- Ba1 O8 Ru1 V2 [P-3m1]: DFT (PBEsol) (remark: without LO-TO splitting) highest-frequency Γ mode without LO–TO splitting 943 cm-1
- VSn<sub>2</sub> [P6<sub>2</sub>22], (0001)-oriented surface, 9.7 Å thin film: DFT (PBEsol) (remark: doubtful) density of states within about 0.2 eV of the Fermi energy 0.950 states/eV per atom, spin polarisation near the Fermi level 13.60 %, highest spin magnetic moment among all atomic sites 2.196 μ_B
- Ge<sub>11</sub>C [C2], neutral Ge monovacancy (site 4 of 6), 24-site supercell: DFT (PBEsol) computed energy gap between occupied and unoccupied states 0.000 eV
- Sr<sub>3</sub>AuSn<sub>3</sub> [P-1], neutral Sn monovacancy (next to 1 Au and 1 Sn), 28-site supercell: DFT (PBEsol) density of states within about 0.4 eV of the Fermi energy 0.380 states/eV per atom
- Ca<sub>2</sub>NF [Fd-3m], (001)-oriented surface, 7.4 Å thin film: N12 (remark: doubtful: it includes the strain energy of another functional's geometry) surface energy σ 0.59 J/m2
- V<sub>4</sub>AuSiC<sub>2</sub> [P-6m2], neutral vanadium on the Au site, 32 atoms per supercell, pure elements as reference: r2SCAN+SOC formation enthalpy 0.19 eV
- TaW3N4 [P-6m2]: PET-OMat-S (machine-learned potential) average volume per atom 10.5 Å³ per atom
- BeCd<sub>3</sub>S<sub>2</sub>Te<sub>2</sub> [R3m], (11-20)-oriented surface, 8.4 Å thin film: HSE06 hybrid DFT electron affinity 3.68 eV